Simulation summary

Calculations on the hexagonal ScRbO2(0001) surface (space group #194) with DFT (r2SCAN) (remark: may be polar) yield a surface energy of 2.40 J/m2.
Calculations on the orthorhombic WBi2O6(120) surface (space group #41) with DFT (r2SCAN) (remark: perhaps lowered by a distortion) yield a surface energy of 0.68 J/m2.
With DFT (r2SCAN), we obtain for the tetragonal Al2MgGeN4(103) surface (space group #121) a surface energy of 2.61 J/m2.
With DFT (r2SCAN), we obtain for the (201) surface of Ti3Ta2C4 (space group C2/m) a surface energy of 2.67 J/m2.